Relaxed structures from a DFT study of the reaction N-H* + VCl4 → N-VCl3* + HCl (first ligand exchange) on β-Si3N4(0001) with 6.0 NH2 and 6.0 NH per nm²

They can include metastable forms and reference structures, such as a clean host or a free molecule. Learned potentials proposed many of the starting structures, and made any amorphous part.

A slab (Cl3H44N69Si45V, net moment 1 μB), relaxed in r2SCAN+rVV10 with the first 60 atoms held:
162
Lattice="13.1581 0 0 -6.5791 11.3953 0 0 0 25" pbc="T T F"
H 10.907 0.976 6
H 6.859 1.361 6
H 1.971 1.461 6
H 4.328 4.775 6
H 0.28 5.159 6
H 8.55 5.26 6
H -2.251 8.573 6
H 6.859 8.958 6
H 1.971 9.058 6
H 4.546 1.866 6.36
H -0.657 2.727 6.36
H 9.269 3.005 6.359
H -2.033 5.664 6.36
H 5.922 6.525 6.36
H 2.689 6.803 6.359
H 4.546 9.463 6.36
H -0.657 10.323 6.36
H -3.89 10.602 6.359
N 8.772 0 7.197
Si 10.487 0.212 7.197
Si 7.731 1.379 7.197
Si 1.52 2.207 7.197
N -0.203 2.392 7.197
N 4.609 2.426 7.197
N 8.752 2.779 7.197
N 2.193 3.798 7.197
Si 3.908 4.011 7.197
Si 1.152 5.177 7.197
Si 8.099 6.006 7.197
N -1.97 6.225 7.197
N 6.376 6.191 7.197
N 2.173 6.577 7.197
N -4.386 7.597 7.197
Si -2.672 7.809 7.197
Si 7.731 8.975 7.197
Si 1.52 9.804 7.197
N -0.203 9.989 7.197
N 4.609 10.023 7.197
N -4.406 10.375 7.197
N 4.386 0 8.649
N 10.985 1.02 8.649
N 1.97 1.372 8.649
N 6.783 1.406 8.649
Si 5.059 1.591 8.649
Si -1.152 2.42 8.649
Si 9.251 3.586 8.649
N -2.193 3.799 8.649
N 4.406 4.818 8.649
N 0.203 5.205 8.649
N 8.549 5.171 8.649
Si -1.52 5.389 8.649
Si 5.427 6.218 8.649
Si 2.672 7.384 8.649
N 4.386 7.597 8.649
N -2.173 8.617 8.649
N 1.97 8.969 8.649
N 6.782 9.003 8.649
Si 5.059 9.188 8.649
Si -1.152 10.017 8.649
Si -3.908 11.183 8.649
N 8.772 -0.001 10.127
Si 10.493 0.199 10.103
Si 7.737 1.388 10.102
Si 1.507 2.207 10.104
N -0.219 2.395 10.098
N 4.616 2.411 10.095
N 8.758 2.791 10.093
N 2.193 3.8 10.132
Si 3.916 3.998 10.104
Si 1.162 5.19 10.094
Si 8.085 6.007 10.101
N -1.964 6.21 10.095
N 6.361 6.188 10.094
N 2.181 6.591 10.094
N -4.385 7.597 10.129
Si -2.666 7.799 10.103
Si 7.739 8.988 10.102
Si 1.505 9.805 10.102
N -0.219 9.987 10.095
N 4.62 10.01 10.095
N -4.397 10.39 10.096
Si -1.511 5.375 11.546
Si 2.676 7.41 11.549
N 10.989 0.999 11.558
N 1.95 1.38 11.561
N 6.796 1.417 11.556
Si 5.076 1.585 11.558
Si -1.168 2.403 11.556
Si 9.238 3.598 11.555
N 10.96 3.794 11.646
N 4.412 4.798 11.558
N 0.213 5.225 11.552
N 8.534 5.177 11.555
Si 5.416 6.203 11.556
N 4.392 7.598 11.642
N -2.159 8.59 11.56
N 1.954 8.975 11.555
N 6.8 9.014 11.557
Si 5.082 9.185 11.556
Si -1.161 10.004 11.559
Si -3.913 11.2 11.56
N -2.193 11.393 11.649
N -0.155 2.427 12.933
N 4.566 2.452 12.938
N 8.75 2.722 12.936
N 6.419 6.213 12.938
N 2.196 6.521 12.927
N -0.154 10.011 12.937
N 4.57 10.047 12.937
N -4.404 10.32 12.939
Si 10.478 0.22 13.025
Si 7.721 1.357 13.023
Si 1.539 2.204 13.033
Si 3.912 4.026 13.031
Si 1.187 5.157 12.978
Si 8.109 6.005 13.02
N -2.024 6.225 12.958
Si -2.68 7.827 13.027
Si 7.727 8.957 13.023
Si 1.54 9.802 13.026
N 2.198 3.796 13.182
N -4.381 7.591 13.175
N 2.195 11.393 13.178
H 4.171 1.822 13.635
H 9.505 2.688 13.621
H -2.573 5.6 13.56
H 2.94 6.492 13.624
H 6.073 6.877 13.629
H 4.166 9.414 13.627
H -3.661 10.297 13.636
H -0.503 10.668 13.633
H -0.589 2.924 13.704
H -0.708 5.88 14.069
N 10.913 1.111 14.433
N 6.726 1.285 14.429
N 2.085 1.389 14.443
N 4.329 4.927 14.434
N 8.7 5.178 14.411
N 0.144 5.333 14.386
N -2.225 8.706 14.435
N 6.731 8.877 14.43
N 2.102 8.972 14.43
H 1.777 0.443 14.609
H 6.072 2.036 14.595
H 8.417 4.225 14.576
H 5.301 5.127 14.612
H 1.745 8.045 14.612
H -1.241 8.886 14.577
H 6.067 9.62 14.586
H 11.885 1.245 14.666
H 10.373 0.91 15.262
H 7.2 1.015 15.279
H 2.085 1.942 15.29
H 3.834 4.667 15.277
H 8.746 5.71 15.268
H -2.646 8.369 15.291
H 7.215 8.63 15.281
H 2.082 9.524 15.277
V 0.17 5.078 16.131
Cl -1.614 3.891 16.548
Cl 1.895 4.04 16.966
Cl 0.041 7.067 17.02

A slab (Cl3H44N69Si45V, net moment 1 μB), relaxed in r2SCAN+rVV10 with the first 60 atoms held:
162
Lattice="13.1581 0 0 -6.5791 11.3953 0 0 0 25" pbc="T T F"
H 10.907 0.976 6
H 6.859 1.361 6
H 1.971 1.461 6
H 4.328 4.775 6
H 0.28 5.159 6
H 8.55 5.26 6
H -2.251 8.573 6
H 6.859 8.958 6
H 1.971 9.058 6
H 4.546 1.866 6.36
H -0.657 2.727 6.36
H 9.269 3.005 6.359
H -2.033 5.664 6.36
H 5.922 6.525 6.36
H 2.689 6.803 6.359
H 4.546 9.463 6.36
H -0.657 10.323 6.36
H -3.89 10.602 6.359
N 8.772 0 7.197
Si 10.487 0.212 7.197
Si 7.731 1.379 7.197
Si 1.52 2.207 7.197
N -0.203 2.392 7.197
N 4.609 2.426 7.197
N 8.752 2.779 7.197
N 2.193 3.798 7.197
Si 3.908 4.011 7.197
Si 1.152 5.177 7.197
Si 8.099 6.006 7.197
N -1.97 6.225 7.197
N 6.376 6.191 7.197
N 2.173 6.577 7.197
N -4.386 7.597 7.197
Si -2.672 7.809 7.197
Si 7.731 8.975 7.197
Si 1.52 9.804 7.197
N -0.203 9.989 7.197
N 4.609 10.023 7.197
N -4.406 10.375 7.197
N 4.386 0 8.649
N 10.985 1.02 8.649
N 1.97 1.372 8.649
N 6.783 1.406 8.649
Si 5.059 1.591 8.649
Si -1.152 2.42 8.649
Si 9.251 3.586 8.649
N -2.193 3.799 8.649
N 4.406 4.818 8.649
N 0.203 5.205 8.649
N 8.549 5.171 8.649
Si -1.52 5.389 8.649
Si 5.427 6.218 8.649
Si 2.672 7.384 8.649
N 4.386 7.597 8.649
N -2.173 8.617 8.649
N 1.97 8.969 8.649
N 6.782 9.003 8.649
Si 5.059 9.188 8.649
Si -1.152 10.017 8.649
Si -3.908 11.183 8.649
Si 10.493 0.202 10.104
Si 7.738 1.392 10.105
Si 1.505 2.207 10.102
N -0.22 2.392 10.095
N 4.62 2.414 10.096
N 8.761 2.792 10.094
N 2.192 3.799 10.129
Si 3.914 3.998 10.101
Si 1.157 5.186 10.101
Si 8.088 6.007 10.102
N -1.962 6.213 10.093
N 6.362 6.19 10.092
N 2.184 6.587 10.093
N -4.386 7.598 10.129
Si -2.665 7.798 10.103
Si 7.739 8.988 10.103
Si 1.503 9.806 10.095
N -0.22 9.988 10.096
N 4.615 10.009 10.098
N -4.399 10.391 10.096
N 2.192 11.394 10.134
Si 2.682 7.398 11.541
N 4.384 0.003 11.648
N 10.986 1.003 11.558
N 1.954 1.381 11.556
N 6.799 1.418 11.559
Si 5.08 1.588 11.559
Si -1.164 2.409 11.558
Si 9.246 3.602 11.558
N -2.193 3.8 11.647
N 4.407 4.805 11.554
N 0.216 5.231 11.557
N 8.533 5.176 11.555
Si -1.508 5.389 11.557
Si 5.424 6.203 11.555
N 4.393 7.597 11.648
N -2.168 8.6 11.558
N 1.949 8.966 11.55
N 6.797 9.016 11.558
Si 5.08 9.186 11.558
Si -1.172 10.006 11.555
Si -3.915 11.202 11.559
N -0.152 2.43 12.932
N 4.571 2.457 12.938
N 8.752 2.725 12.937
N 6.426 6.215 12.936
N -2.019 6.255 12.936
N -0.16 10.031 12.936
N 4.556 10.057 12.934
N -4.412 10.329 12.94
Si 10.48 0.24 13.033
Si 7.716 1.372 13.036
Si 1.541 2.213 13.022
Si 3.904 4.022 13.019
Si 1.136 5.155 13.021
Si 8.122 6.007 13.022
N 2.201 6.523 12.951
Si -2.682 7.829 13.028
Si 7.724 8.963 13.026
Si 1.528 9.836 12.985
N 8.772 0 13.198
N 2.198 3.807 13.173
N -4.388 7.599 13.179
H 3.019 6.351 13.548
H 4.173 1.826 13.633
H 9.498 2.693 13.631
H -0.499 3.09 13.627
H -2.428 5.623 13.624
H 6.08 6.885 13.621
H -3.66 10.292 13.628
H -0.503 10.694 13.631
H 4.336 9.443 13.711
H 1.843 7.798 14.002
N 10.915 1.157 14.42
N 6.724 1.296 14.432
N 2.105 1.393 14.429
N 4.322 4.953 14.41
N 0.143 5.111 14.425
N 8.684 5.18 14.427
N -2.253 8.733 14.43
N 1.914 8.803 14.359
N 6.728 8.889 14.435
H -0.532 5.855 14.536
H 1.792 0.446 14.585
H 11.895 1.363 14.551
H 6.065 2.033 14.622
H 8.37 4.234 14.588
H 5.294 5.162 14.582
H -1.287 8.95 14.62
H 6.133 9.671 14.666
H 10.498 0.826 15.28
H 7.135 0.917 15.273
H 2.071 1.936 15.281
H 3.827 4.73 15.262
H 0.653 4.966 15.286
H 8.68 5.722 15.279
H -2.736 8.474 15.278
H 7.197 8.552 15.264
V 2.068 8.892 16.113
Cl 3.909 9.949 16.645
Cl 0.314 10.018 16.782
Cl 2.095 6.922 17.02
